Crystal & System & Functional & Atomic-sphere magnetic moment of the HfF3 group at t = 227.13 fs [μ_B] & Atomic-sphere magnetic moment of the HfF3 group at t = 260.18 fs [μ_B] \\
\hline
rearranged form of bare monoclinic HfO2(001), then modified (O replaced by 2 F: 2.8 per nm²) & recoil ejection of HfF3 from the surface, kick along the outward normal to the group HfF3 as a whole with ligands that it shared with its neighbours, which has 4 Hf-O and 3 F-Hf bonds to the surface and whose Hf lies 1.60 Å below the highest atom, 1.06 nm² cell at 0 K, one trajectory after a recoil of 30.52 eV & r2SCAN molecular dynamics & 0.00 & 0.30 \\